Formula; Symmetry; Case; Method; Remark; Result
(1 1 3)-oriented Cs₂As₃ surface; Fddd, no. 70; -; DFT-r2SCAN; -; surface energy γ 0.17 J/m^2
LaIr2B2; Fddd; (111) surface; DFT-r2SCAN; -; surface energy γ 1.45 J/m^2
(0 0 1)-oriented Ni₁₃OsZn₆Ga₄ surface; P1, no. 1; -; DFT-r2SCAN; on the Ni3OsZnGa3 side of (001), C next to Os, H to Ni and Os; DFT-r2SCAN energy of side-by-side CH₄ dissociation products 0.01 eV
TaPt2; Cmcm; neutral Pt vacancy, Pt-rich; DFT-r2SCAN; -; E_f 2.00 eV
LiV₂Mo₂O₈(AsO₄); P2₁/c, no. 14; -; DFT-HSE06; -; calculated band gap Eg 2.54 eV
Cu₃Be₄Al₅O₁₆; P-1, no. 2; -; r2SCAN+U; -; formation energy per atom -2.53 eV atom⁻¹
Cu₂NiSi; P2₁/m, no. 11; -; RPA on RPBE's orbitals, for r2SCAN's lowest face; -; E_surf (RPA) 1.47 J/m^2
Pb7MoS24; Pm; -; DFT-HSE06; -; calculated band gap Eg 0.19 eV
NbO(AsO₄); P4/n, no. 85; -; DFT-HSE06; -; cell volume per atom 12.9 Å³/atom
(1 0 0)-oriented KSc₃O₅ surface; Pnma, no. 62; -; r2SCAN+rVV10; -; IP 5.07 eV
CdSnAsP; I2₁2₁2₁, no. 24; -; r2SCAN+rVV10; -; cell volume per atom 26.5 Å³/atom
Ca₃InTe₄; Pm-3m, no. 221; -; DFT-PBEsol; -; "G-modulus 22 GPa; modulus of elasticity 56 GPa"